Calculated properties

HfRu2Be3 in P6/mmm by GGA-PBE -> mass per unit volume 8.81 g/cm3, crystal binding energy relative to isolated atoms 5.46 eV/atom, DOS at EF 0.73 per eV per atom